Calculated properties

Task: estimate the r²SCAN+rVV10 with HSE06 band edges result for cubic SnTe(110) deposited on tetragonal Sr2ZnN2(001), fit 2.
Answer: valence band offset ΔEv (positive if lower in Sr2ZnN2) 0.267 eV and conduction band offset ΔEc (positive if lower in Sr2ZnN2) -1.10 eV

Task: estimate the r²SCAN+rVV10 with HSE06 band edges result for P6/mmm ThIr5(11-21) on Immm Na2PtO2(011) (remark: this method failed a lab check: a barrier's change between two metals on one substrate).
Answer: n-type Schottky barrier 1.83 eV and p-type Schottky barrier 1.36 eV

Q: What does r²SCAN+rVV10 give for cubic BaO(100) on a kesterite-type Cu2ZnSnS4(100) substrate?
A: The shortest interatomic distance across the interface is 3.22 Å.

Task: estimate the r²SCAN+rVV10 with HSE06 band edges result for Fm-3m Au(111) on P-3m1 Tm2O2S(0001) (remark: this method failed a lab check: a barrier's change between two metals on one substrate; 4f levels left out).
Answer: n-type Schottky barrier 2.83 eV and p-type Schottky barrier 1.31 eV

Task: estimate the DFT (r2SCAN) result for a GdSi2/Ge(001) Schottky contact.
Answer: γ_int -0.186 J/m2

Task: estimate the r²SCAN+rVV10 result for cubic antiperovskite Na3OCl(110) on a B3 AlSb(110) substrate.
Answer: interface separation energy 1.63 J/m2, shortest interatomic distance across the interface 1.77 Å and dipole potential step across the interface -4.86 eV

Task: estimate the r²SCAN+rVV10 result for tetragonal AlInAs2(001) [zincblende (100)] on a hexagonal YCuO2(11-22) substrate, fit 3.
Answer: interface separation energy 1.21 J/m2, shortest interatomic distance across the interface 1.80 Å and dipole potential step across the interface 0.780 eV

Q: What does r²SCAN+rVV10 with HSE06 band edges give for BiOBr on MoS2 (remark: this method failed a lab check: barrier for holes)?
A: The valence band offset ΔEv (positive if lower in BiOBr) is 1.69 eV.

Task: estimate the r²SCAN+rVV10 result for P-3m1 HfSe2(0001) on R-3m BaTiF6(11-20).
Answer: interface separation energy 0.208 J/m2, shortest interatomic distance across the interface 2.95 Å and dipole potential step across the interface -0.0981 eV

Q: What does r²SCAN+rVV10 with HSE06 band edges give for tetragonal HfSiS(001) on a tetragonal ZnSnP2(100) substrate (remark: this method failed a lab check: a barrier's change between two metals on one substrate)?
A: The n-type Schottky barrier is 0.825 eV and the p-type Schottky barrier is 0.892 eV.

Task: estimate the hybrid DFT (HSE06) result for Bi2SeS2 (Pnma).
Answer: calculated VBM–CBM gap 1.81 eV

Q: What does r²SCAN+rVV10 with HSE06 band edges give for hexagonal WC(10-10) on an orthorhombic LiC(011) substrate, fit 2 (remark: this method failed a lab check: a barrier's change between two metals on one substrate)?
A: The n-type Schottky barrier is 2.92 eV and the p-type Schottky barrier is 1.72 eV.

Q: What does DFT (r2SCAN) give for GaN with an amorphous Al0.8P0.2O1.7 overlayer (remark: a learned potential made the glass)?
A: The insulator mass density ρ is 2.44 g/cc and the electronic contribution to the insulator's dielectric constant is 2.30.

Q: What does r²SCAN+rVV10 give for P4/mmm FePt(101) on P42/mnm RuO2(101)?
A: The interface separation energy is 2.64 J/m2, the shortest interatomic distance across the interface is 1.97 Å and the work function of FePt minus that of RuO2 is -0.540 eV.

Q: What does r²SCAN+rVV10 with HSE06 band edges give for hexagonal WS2(0001) deposited on cubic Ar(111)?
A: The valence band offset ΔEv (positive if lower in Ar) is 5.52 eV and the conduction band offset ΔEc (positive if lower in Ar) is -3.38 eV.

Q: What does r²SCAN+rVV10 with HSE06 band edges give for a CdI2/HfNCl heterobilayer?
A: The conduction band offset ΔEc (positive if lower in HfNCl) is 0.571 eV.

Task: estimate the r²SCAN+rVV10 result for cubic ZnS(110) on a tetragonal ThOS(001) substrate.
Answer: interface separation energy 0.237 J/m2, shortest interatomic distance across the interface 2.64 Å and dipole potential step across the interface 0.419 eV

Task: estimate the r²SCAN+rVV10 with HSE06 band edges result for cubic BaF2(111) deposited on orthorhombic GeSe(001).
Answer: valence band offset ΔEv (positive if lower in GeSe) -4.24 eV and conduction band offset ΔEc (positive if lower in GeSe) 3.27 eV

Q: What does r²SCAN+rVV10 give for rhombohedral As(0001) on a trigonal MgBr2(0001) substrate?
A: The shortest interatomic distance across the interface is 3.89 Å and the dipole potential step across the interface is 0.221 eV.

Q: What does r²SCAN+rVV10 give for cubic PrN(100) on a cubic CdSe(110) substrate?
A: The interface separation energy is 0.660 J/m2, the shortest interatomic distance across the interface is 2.28 Å and the dipole potential step across the interface is -1.87 eV.

Task: estimate the r²SCAN+rVV10 result for hexagonal Ta3AlC2(0001) on a cubic YMg(110) substrate, fit 2.
Answer: interface separation energy 3.27 J/m2, shortest interatomic distance across the interface 2.93 Å and work function of Ta3AlC2 minus that of YMg 1.31 eV

Q: What does DFT (r2SCAN) give for KNbF6 (P42/mcm)?
A: The incompressibility is 22 GPa.

Task: estimate the r²SCAN+rVV10 with HSE06 band edges result for P63/mmc Ti2AlN(0001) on I-42d CuGaTe2(103) (remark: this method failed a lab check: a barrier's change between two metals on one substrate).
Answer: n-type Schottky barrier 0.714 eV and p-type Schottky barrier 0.485 eV

Q: What does r²SCAN+rVV10 give for P63/mmc Re(0001) on R-3c Ga2O3(01-12), fit 2 (remark: this method failed a lab check: work of separation)?
A: The interface separation energy is 2.40 J/m2.